Al2TeSe4 (I4/m)
functional: DFT-r2SCAN
electron effective mass: 0.72 m_e

Be3HgTe4 (P-43m)
functional: WC
electron effective mass: 0.15 m_e

In₂SrI₄ (C2/m)
functional: rev-vdW-DF2
electron effective mass: 0.44 m_e

SrTiF6 (R-3m)
functional: r2SCAN+SOC
electron effective mass: 5.19 m_e

ordered AlP₀.₅As₀.₅ (P2₁/m)
functional: DFT-HSE06
electron effective mass: 0.23 m_e

GaInAl₄P₄As₂ (Cm)
functional: DFT-r2SCAN
electron effective mass: 0.34 m_e

Bi₂Sb₄Se₃Te₆ (Cm), ultrathin sheet, 2-layer stack
functional: PBEsol+D3(BJ)
electron effective mass: 0.09 m_e

SnPbTe₂ (Amm2), ultrathin sheet, number of layers: 1
functional: DFT (LDA)
electron effective mass: 0.10 m_e

Bi₃Sb₃S₂Te₇ (P1), ultrathin sheet, number of layers: 1
functional: rVV10
electron effective mass: 0.12 m_e

Sr₂NF (Fd3̄m)
functional: DFT-PBEsol
electron effective mass: 0.34 m_e

Bi₂Sb₄SeTe₈ (C2/m)
functional: HSE06+D3(BJ)
electron effective mass: 0.11 m_e

CrGe₂F₆ (P1̄)
functional: r2SCAN+rVV10
remark: doubtful
electron effective mass: 1.21 m_e

Sc2LiAgSe4 (Ima2)
functional: DFT-r2SCAN
electron effective mass: 0.68 m_e

MoYN₃ (P2₁/m)
functional: TM
electron effective mass: 0.92 m_e

InGaS2 (Cm)
functional: DFT (LDA)
electron effective mass: 0.33 m_e

CuLi₃Cl₄ (R3m)
functional: HISS
electron effective mass: 0.48 m_e

In2AlGa5Sb2As6 (Fmm2)
functional: DFT-r2SCAN
electron effective mass: 0.03 m_e

BiInCs₂I₆ (R3̄)
functional: r2SCAN+D3(BJ)
electron effective mass: 0.15 m_e

Ga₃AlIn₆P₄As₆ (Pm)
functional: DFT-r2SCAN
electron effective mass: 0.05 m_e

Y₂CaO₄ (Cmcm)
functional: DFT-PBEsol
electron effective mass: 0.81 m_e

Sr₃AsSb (Pmmn)
functional: DFT (LDA)
electron effective mass: 0.13 m_e

NaCd2InS4 (I-42m)
functional: DFT-r2SCAN
electron effective mass: 0.21 m_e

Ba5SrZrO8 (Immm)
functional: DFT-PBEsol
electron effective mass: 0.64 m_e

Mg2Hg2SeTe3 (Pm)
functional: DFT-HSE06
electron effective mass: 0.12 m_e

MnCs₂Br₆ (Fm3̄m)
functional: DFT-PBEsol
electron effective mass: 0.65 m_e

Bi₂SSeI₂ (Pm), ultrathin sheet, number of layers: 1
functional: HSE06+D3
electron effective mass: 0.27 m_e

Sn₃SiS₄Te₄ (P1)
functional: r2SCAN+D3(BJ)
electron effective mass: 0.57 m_e

AlMg₂NaSeS₃ (Cm)
functional: DFT-HSE06
electron effective mass: 0.27 m_e

CrInScF₆ (C2)
functional: DFT-PBEsol
remark: doubtful
electron effective mass: 4.30 m_e

Cu₂TlCsCl₄ (I222)
functional: DFT-r2SCAN
remark: doubtful
electron effective mass: 1.13 m_e

HfGe2SiO8 (Immm)
functional: DFT-PBEsol
electron effective mass: 0.31 m_e

CdLi₂SiTe₂Se₂ (C2)
functional: DFT-PBEsol
electron effective mass: 0.17 m_e